First-principles data

## reaction Si(OSiH3)3-OH + HF + HCl (aq, Si-O cleavage, SiO2 cluster model), 3 extra explicit H2O, [preassociated etchant] = 1 M, associative mechanism
PBE0-D3(BJ)/SMD//B3LYP-D4 results
remark: this method missed its lab check
free-energy difference at 25 °C (fifth transition state, with Si–O cleavage, minus separated reactants): 45.5 kJ mol⁻¹
G_rel of the product complex (25 °C, reference: infinitely separated reactants): 7.4 kJ mol⁻¹

## bare Ru(0001) slab, tetrakis(tert-butoxo)hafnium adsorbed on a full inhibitor layer of butanal (bound by butanal → C4H7O* + ½ H2; 3.8 per nm²), less one molecule per cell,, 1.57 nm² surface unit cell
r²SCAN+rVV10 results
remark: the inhibitors move aside, over an unknown barrier
nearest-neighbor distance from the molecule's Hf to inhibitor H: 3.00 angstrom
h(Hf) of the precursor above the uppermost heavy atom of the unperturbed layer: 2.0 angstrom
Q_Bader(adsorbate): 0.02 e

## c-elemental silicon, C_Si–As_Si center, most stable configuration of each charge state
DD-r²SCAN results
remark: the pair may not be bound
donor level (0/+) above E_v: 0.50 eV
rate of change with pressure of E_T − E_V for the (+1/0) level: 32 meV/GPa
pressure dependence of the (+1/0) level depth below E_C, d(E_C − E_T)/dP: -49 meV/GPa

## khatyrkite (copper dialuminide), point defect Sn_Cu
GGA-PBEsol results
remark: not checked against measurements
lowest eigenvalue of the elastic dipole tensor (positive for lattice expansion): 11.3 eV
intermediate eigenvalue of the elastic dipole tensor (positive for lattice expansion): 11.3 eV
highest principal component of the elastic dipole tensor, P_max (positive for expansion of the host): 16.6 eV

## amorphous In-Zn-O with In:Zn = 1:1, O atom (bonded to 4 In at 2.10 to 2.31 Å), sample 3, generated by quenching, no defect introduced
LAK on r²SCAN geometries results
remark: such values missed their lab check; a learned potential made the glass
¹⁷O QCC (C_Q): 5.32 MHz

## Sb on Sn's site in free-standing monolayer SnS (puckered)
HSE results
thermodynamically stable charge state with the Fermi level at mid-gap: 1 e
upper limit of the stable charge-state range: 1 e
minimum stable charge state: -1 e

## gaseous VMe, name: methylvanadium
ωB97M-V without VV10//ωB97X-D3(BJ) results
permanent electric dipole moment: 2.15 D

## gaseous RuF5⁻, quintet, anion of: ruthenium pentafluoride
ωB97X-D3(BJ) results
remark: a ground state's spin is unsure
energy of zero-point vibrations: 0.268 eV
ω_min (harmonic): 94 cm-1
max. harmonic vib. freq.: 630 cm-1

## bare SrO-terminated tetragonal SrTiO3(001), etch step *OH + *OH → *O + H2O(g) (H2O forming from OH and a neighbouring OH; once the site has reacted with 2 HF), surface unit cell of 1.21 nm²
transition-state theory on HSE06-D3(BJ)//r²SCAN+rVV10 results
remark: not checked against measurements; the initial surface may have a lower form; the products lie above the transition state
lg(k/s⁻¹) for passage over the barrier at 25 °C: -2.1
lg(k/s⁻¹) for passage over the barrier at 250 °C: 5.0
lg(k/s⁻¹) for passage over the barrier at 600 °C: 8.8

## amorphous SiO2 with 4.1 OH per 100 Å² of surface, bis(cyclopentadienyl)dimethylhafnium adsorbed on a full inhibitor layer of (dimethylamino)trimethylsilane (bound by SiMe3(NMe2) + H* → SiC3H9* + C2H7N; 2.8 per nm²), less one molecule per cell,, 1.45 nm² surface unit cell, gas-phase pressure of 10 Pa
transition-state theory on HSE06-D3(BJ)//r²SCAN+rVV10 results
remark: not checked against measurements; one patch of a glass that a learned potential made; the slab has a lower form; with estimated vibrations
lg θ_eq for molecular adsorption at 250 °C, with no reactions considered: -6.5

## tetragonal (P42/nmc) ZrO2 with Al on 6.25% of the cation sites and compensating vacancies on 1.56% of the O sites, clamped to the polar phase's (001) plane at 0% biaxial strain, in its own lowest orientation, one quasi-random Zr30Al2O63 cell
HSE06 on r²SCAN+rVV10 geometries results
remark: the same calculation in r2SCAN+rVV10 missed its lab check
energy relative to the polar orthorhombic Pca2_1 film: 2.8 meV per formula unit

## orthorhombic (Pca2_1) Hf0.5Zr0.5O2(111) ferroelectric capacitor with Ru(0001) electrodes at zero bias, 6-cation-layer ordered-alloy film, hcp Ru coherently strained to it, single domain, abrupt interfaces, cubic fluorite as the polarization reference, 1/4 O added at the top contact per cation of the outermost layer, polarized downward
RPBE on r²SCAN+rVV10 geometries results
remark: not checked against measurements
internal electric field along the film normal (positive along the polarization): 0.9 MV/cm